DFT results

Within LAK on r2SCAN geometries, an O atom (bonded to 1 Ga and 2 Zn; 3.37 Å from the defect) at an O vacancy (charge 0; the missing O was bonded to 2 In and 2 Zn; nearest metals In at 2.1 Å, In at 2.1 Å, Zn at 2.5 Å, Zn at 2.6 Å and Ga at 3.7 Å) in InGaZnO₄ in a low-density amorphous state at 5.24 g/cm³ (remark: such values missed their lab check; a learned potential made the glass; includes a lasting rearrangement of the glass) is found to have a ¹⁷O quadrupolar coupling constant C_Q of 4.48 MHz.